Calculations on Cs4Cu2PdS6 (P-1) with HSE yield a calculated band-gap energy of 2.06 eV.

With r2SCAN+rVV10, we obtain for orthorhombic InI<sub>2</sub>Cl (Cmcm, orthorhombic) a cell volume per atom of 43.8 Å³/atom.